r2SCAN gives the cesium yttrium antimonide Cs3YSb2 (Ibam) a formation energy of -0.84 eV/atom.

r2SCAN gives the (111) surface of FeGa3 (P42/mnm) (no spin) a surface energy of 1.39 J/m2.

r2SCAN predicts that LiAlW4Si7N16 (R-3m) has a density of 6.51 g/cm³, an energy above competing phases of -2 meV/atom and a cohesive energy of 6.19 eV/atom.

r²SCAN+DMFT at 600 K with a fixed double counting gives ScFe intermetallic (Pm-3m) (double counting: fixed, bands: r2scan, kelvin: 600) a resistivity's change with a tenth of the assumed scattering rate of 71 %.

r²SCAN+rVV10 predicts that ordered Mg0.5Cd0.5In (F-43m) has a formation energy of 0.04 eV/atom.

r2SCAN predicts that Li3MgB6C6 (P312) has a density of 2.19 g/cm³, an energy above competing phases of 75 meV/atom, a cohesive energy of 5.84 eV/atom and a states at Fermi level of 0.20 per eV per atom.

r2SCAN predicts that Pt2InBi intermetallic (P-6m2) has a bulk modulus of 126 GPa.

TASK predicts that KInOS (I212121) has a computed excess of the least direct gap over the band gap in TASK of 0.00 eV.

r2SCAN predicts that the yttrium nitride Y6N5 (C2/m) has a bulk modulus of 138 GPa.

r2SCAN gives the (001) surface of KNaMg2H2F4 (Immm) a surface energy of 0.55 J/m2.

Boltzmann equation in the hybrid HSE06 predicts that Mg2Sc3AlS8 (R-3m) (temperature: 300) has a mean lattice thermal conductivity in HSE06 at 300 K of 9 W/(m K), a lattice thermal conductivity in its worst direction at 300 K by the Boltzmann equation in HSE06 of 8.84 W/(m K), a ratio of the best direction's lattice thermal conductivity to the worst's at 300 K by the Boltzmann equation in HSE06 of 1.03, a mean width of the phonons, as a share of their frequency, at 300 K by the Boltzmann equation in HSE06 of 1.52 % and a share of the lattice thermal conductivity that is tunnelling between modes at 300 K by the Boltzmann equation in HSE06 of 4.39 %.

HSE06 predicts that AgVP2Se6 (P1) has a computed least direct gap of 1.57 eV.

PBEsol predicts that Zr2Rh2GeTe(101) (P-4m2) (remark: may be polar) has a surface energy of 1.68 J/m2.

r2SCAN gives the (21-31) face of SrHg4Cd intermetallic (P-6) a surface energy of 0.48 J/m2.

r²SCAN+rVV10 gives the (010) face of strontium hafnium telluride Sr2HfTe4 (Pbam) a surface energy of 0.52 J/m2.

r2SCAN gives Th2Ta2ON4S2 (I4/mmm) a formation energy of -2.06 eV/atom.